Calculated properties

Compound & Symmetry & System & Functional & Result \\
\hline
BeZn3Te4 & P-43m & +1.5% biaxial strain in the (111) plane & r²SCAN & volume 27.6 Å³/atom \\
AgRhGeS$_{4}$ & Imma & on the lattice of AgRhSnS4 & GW (G0W0@r²SCAN) & calculated smallest direct gap 1.331 eV \\